DFT results

r2SCAN on r2SCAN+rVV10 geometries gives the reaction Ge-Se + HF → Ge-F + H-Se of one molecule with one Ge-Se bond in amorphous GeSe$_2$ network (at a typical Ge–Se–Ge linkage of 98°, breaking bond 2.37 Å, target Ge bonded to 4 Se, leaving Se to 2 Ge) (remark: not checked against measurements; a learned potential made the glass) an energy of the molecular precursor state relative to the gas-phase molecule plus the empty glass of -0.32 eV. r2SCAN on r2SCAN+rVV10 geometries predicts that the reaction Nb-O + CH3OH → Nb-OCH3 + H-O of one molecule with one Nb-O bond in amorphous Nb2O5 (at one 2.15 Å bond picked as typical, with the attacked Nb bonded to 6 O, and the leaving O to 3 Nb at angles of 118° and 131° to the bond) (remark: not checked against measurements; a learned potential made the glass; other bonds change too; the search is unsure in glasses with a metal) has an energy of the molecular precursor state relative to the gas-phase molecule plus the empty glass of 0.76 eV. rev-vdW-DF2 on r2SCAN+rVV10 geometries predicts that the reaction Si-O + HCl → Si-Cl + H-O of one molecule with one Si-O bond in SiOCN (amorphous, 11 at% H, model formula Si$_{40}$O$_{40}$N$_{18}$C$_{10}$H$_{14}$) (for cleavage of one typical 1.66 Å bond between the Si under attack (bound to 2 O, 1 N, 1 C) and the departing O (bound to 2 Si, bond angle 120°)) (remark: not checked against measurements; the glass is a bond-switching model) has an energy of the molecular precursor state relative to the gas-phase molecule plus the empty glass of -0.01 eV.